Calculated properties

| Formula | Case | Method | Remark | net Bader charge of the silicon atom in the ground state [e] | Bader atomic charge q(Si) in the core-hole final state, hole charge counted [e] |
|---|---|---|---|---|---|
| CH₃-terminated α-cristobalite SiO₂(101) (4.9 Si-CH₃/nm²) | surface Si atom (bonded to 3 O, and to O of the adsorbate; 2.3 Å below the adsorbate-free surface's top heavy atom) beside reacted N2O (turned into CH3N2O (with CH3 from the slab, on Si)), at a coverage of 0.61/nm² | r2SCAN on r2SCAN+rVV10 geometries | other products may be lower | 3.22 | 3.48 |
| bare Si(100) slab with p(2×2) dimer buckling | surface Si atom (bonded to 3 Si, and to C of the adsorbate; 0.4 Å below the adsorbate-free surface's top heavy atom) beside intact adsorbed hexafluoroacetylacetone (enol), at a coverage of 0.85/nm² | r2SCAN on r2SCAN+rVV10 geometries | - | 0.63 | -0.78 |